Calculated properties

Within r²SCAN, the (10-11) surface of Hf2AlN [R-3m] (ending in half a plane of Al over Hf) is found to have a tensile surface stress averaged over directions of 1.7 N/m.